Computed values

Ni5B3 (space group I4/mcm), start: PBEsol; G₀W₀@PBEsol; G0W0/PBEsol hot-electron lifetime at 2 eV: 5.7 fs; electron IMFP at 2 eV from PBEsol-based G0W0: 2.1 nm; PBEsol+G0W0 quasiparticle lifetime of holes 2 eV below the Fermi level: 3.0 fs; PBEsol+G₀W₀ inelastic mean free path (IMFP) of 2 eV holes: 0.4 nm; electron IMFP at 5 eV from PBEsol-based G0W0: 0.7 nm
orthorhombic Ni3Ba2N2 (space group Aea2, No. 41), start: PBEsol; G₀W₀@PBEsol; G0W0/PBEsol hot-electron lifetime at 2 eV: 3.25 fs; electron IMFP at 2 eV from PBEsol-based G0W0: 0.9 nm; PBEsol+G0W0 quasiparticle lifetime of holes 2 eV below the Fermi level: 2.0 fs; PBEsol+G₀W₀ inelastic mean free path (IMFP) of 2 eV holes: 0.1 nm; electron IMFP at 5 eV from PBEsol-based G0W0: 0.4 nm
C1b PtMnSb; G₀W₀@PBEsol; G0W0/PBEsol hot-electron lifetime at 2 eV: 6.3 fs; electron IMFP at 2 eV from PBEsol-based G0W0: 2.1 nm; electron IMFP at 5 eV from PBEsol-based G0W0: 0.8 nm; PBEsol+G0W0 quasiparticle lifetime of holes 2 eV below the Fermi level: 6.6 fs; PBEsol+G₀W₀ inelastic mean free path (IMFP) of 2 eV holes: 1.7 nm; majority/minority spin ratio of the hot-electron mean free path at 2 eV from one-shot GW on top of PBEsol: 4.6
cubic RhRaP (space group P2_13, No. 198), start: PBEsol; G₀W₀@PBEsol; G0W0/PBEsol hot-electron lifetime at 2 eV: 9.0 fs; electron IMFP at 2 eV from PBEsol-based G0W0: 1.9 nm; PBEsol+G0W0 quasiparticle lifetime of holes 2 eV below the Fermi level: 4.4 fs; PBEsol+G₀W₀ inelastic mean free path (IMFP) of 2 eV holes: 0.4 nm; electron IMFP at 5 eV from PBEsol-based G0W0: 0.6 nm
C15 CaPt2 (space group Fd-3m), start: PBEsol; G₀W₀@PBEsol; G0W0/PBEsol hot-electron lifetime at 2 eV: 7.9 fs; electron IMFP at 2 eV from PBEsol-based G0W0: 3.0 nm; PBEsol+G0W0 quasiparticle lifetime of holes 2 eV below the Fermi level: 5.6 fs; PBEsol+G₀W₀ inelastic mean free path (IMFP) of 2 eV holes: 1.8 nm; electron IMFP at 5 eV from PBEsol-based G0W0: 0.95 nm
BaSr (space group Cmmm), start: PBEsol; G₀W₀@PBEsol; G0W0/PBEsol hot-electron lifetime at 2 eV: 1.81 fs; electron IMFP at 2 eV from PBEsol-based G0W0: 0.9 nm; PBEsol+G0W0 quasiparticle lifetime of holes 2 eV below the Fermi level: 1.1 fs; PBEsol+G₀W₀ inelastic mean free path (IMFP) of 2 eV holes: 0.6 nm; electron IMFP at 5 eV from PBEsol-based G0W0: 0.3 nm
Fe2Pt (space group I4/mmm); G₀W₀@PBEsol; G0W0/PBEsol hot-electron lifetime at 2 eV: 2.0 fs; electron IMFP at 2 eV from PBEsol-based G0W0: 0.8 nm; electron IMFP at 5 eV from PBEsol-based G0W0: 1.3 nm; PBEsol+G0W0 quasiparticle lifetime of holes 2 eV below the Fermi level: 2.9 fs; PBEsol+G₀W₀ inelastic mean free path (IMFP) of 2 eV holes: 0.6 nm; majority/minority spin ratio of the hot-electron mean free path at 2 eV from one-shot GW on top of PBEsol: 23.7
hexagonal Ru6ScP4 (space group P-6m2, No. 187), start: PBEsol; G₀W₀@PBEsol; G0W0/PBEsol hot-electron lifetime at 2 eV: 9.2 fs; electron IMFP at 2 eV from PBEsol-based G0W0: 1.3 nm; PBEsol+G0W0 quasiparticle lifetime of holes 2 eV below the Fermi level: 3.9 fs; PBEsol+G₀W₀ inelastic mean free path (IMFP) of 2 eV holes: 0.7 nm; electron IMFP at 5 eV from PBEsol-based G0W0: 0.6 nm
orthorhombic V3C (space group Cmcm, No. 63), start: PBEsol; G₀W₀@PBEsol; G0W0/PBEsol hot-electron lifetime at 2 eV: 6.8 fs; electron IMFP at 2 eV from PBEsol-based G0W0: 1.3 nm; PBEsol+G0W0 quasiparticle lifetime of holes 2 eV below the Fermi level: 4.3 fs; PBEsol+G₀W₀ inelastic mean free path (IMFP) of 2 eV holes: 0.7 nm; electron IMFP at 5 eV from PBEsol-based G0W0: 0.3 nm
rocksalt YAs, start: PBEsol; G₀W₀@PBEsol; G0W0/PBEsol hot-electron lifetime at 2 eV: 11.9 fs; electron IMFP at 2 eV from PBEsol-based G0W0: 9.8 nm; PBEsol+G0W0 quasiparticle lifetime of holes 2 eV below the Fermi level: 8.2 fs; PBEsol+G₀W₀ inelastic mean free path (IMFP) of 2 eV holes: 2.6 nm; electron IMFP at 5 eV from PBEsol-based G0W0: 2.0 nm
TcFe6Ge (space group Cmmm); G₀W₀@PBEsol; G0W0/PBEsol hot-electron lifetime at 2 eV: 3.1 fs; electron IMFP at 2 eV from PBEsol-based G0W0: 0.6 nm; electron IMFP at 5 eV from PBEsol-based G0W0: 0.6 nm; PBEsol+G0W0 quasiparticle lifetime of holes 2 eV below the Fermi level: 3.2 fs; PBEsol+G₀W₀ inelastic mean free path (IMFP) of 2 eV holes: 0.3 nm; majority/minority spin ratio of the hot-electron mean free path at 2 eV from one-shot GW on top of PBEsol: 6.2
full-Heusler SnMnCo2; G₀W₀@PBEsol; G0W0/PBEsol hot-electron lifetime at 2 eV: 4.7 fs; electron IMFP at 2 eV from PBEsol-based G0W0: 1.9 nm; electron IMFP at 5 eV from PBEsol-based G0W0: 1.2 nm; PBEsol+G0W0 quasiparticle lifetime of holes 2 eV below the Fermi level: 3.3 fs; PBEsol+G₀W₀ inelastic mean free path (IMFP) of 2 eV holes: 0.5 nm; majority/minority spin ratio of the hot-electron mean free path at 2 eV from one-shot GW on top of PBEsol: 6.6
tetragonal RhZr2Y2 (space group I4/mmm, No. 139), start: PBEsol; G₀W₀@PBEsol; G0W0/PBEsol hot-electron lifetime at 2 eV: 3.08 fs; electron IMFP at 2 eV from PBEsol-based G0W0: 0.8 nm; PBEsol+G0W0 quasiparticle lifetime of holes 2 eV below the Fermi level: 2.6 fs; PBEsol+G₀W₀ inelastic mean free path (IMFP) of 2 eV holes: 0.9 nm; electron IMFP at 5 eV from PBEsol-based G0W0: 0.3 nm
rhombohedral Nb3ZrC4 (space group R-3m, No. 166), start: PBEsol; G₀W₀@PBEsol; G0W0/PBEsol hot-electron lifetime at 2 eV: 7.5 fs; electron IMFP at 2 eV from PBEsol-based G0W0: 3.3 nm; PBEsol+G0W0 quasiparticle lifetime of holes 2 eV below the Fermi level: 12.0 fs; PBEsol+G₀W₀ inelastic mean free path (IMFP) of 2 eV holes: 8.1 nm; electron IMFP at 5 eV from PBEsol-based G0W0: 1.45 nm
rhombohedral Hf5N2 (space group R-3m, No. 166), start: PBEsol; G₀W₀@PBEsol; G0W0/PBEsol hot-electron lifetime at 2 eV: 5.0 fs; electron IMFP at 2 eV from PBEsol-based G0W0: 2.3 nm; PBEsol+G0W0 quasiparticle lifetime of holes 2 eV below the Fermi level: 1.8 fs; PBEsol+G₀W₀ inelastic mean free path (IMFP) of 2 eV holes: 0.52 nm; electron IMFP at 5 eV from PBEsol-based G0W0: 0.7 nm
monoclinic Ni7Fe5 (space group C2/m, No. 12); G₀W₀@PBEsol; G0W0/PBEsol hot-electron lifetime at 2 eV: 2.8 fs; electron IMFP at 2 eV from PBEsol-based G0W0: 1.5 nm; electron IMFP at 5 eV from PBEsol-based G0W0: 1.3 nm; PBEsol+G0W0 quasiparticle lifetime of holes 2 eV below the Fermi level: 2.2 fs; PBEsol+G₀W₀ inelastic mean free path (IMFP) of 2 eV holes: 0.3 nm; majority/minority spin ratio of the hot-electron mean free path at 2 eV from one-shot GW on top of PBEsol: 21.6